{"compound": "B-Nb2O5", "space_group": "C2/c", "system": "Gd_{Nb}, substituted fraction x = 1/8", "method": "DFT-PBEsol", "net spin magnetisation per cell [Bohr magnetons]": 5, "largest atomic spin magnetic moment [Bohr magnetons]": 6.653}
{"compound": "Ga4TeS3", "space_group": "P3m1", "system": "neutral Te-on-Ga antisite (site 4 of 4), 32-atom cell", "method": "r2SCAN+D3(BJ)-ATM", "remark": "doubtful: the moment doesn't fit the electron count, so bands are partly filled on this k-mesh", "net spin magnetisation per cell [Bohr magnetons]": 1.221, "largest atomic spin magnetic moment [Bohr magnetons]": 0.196}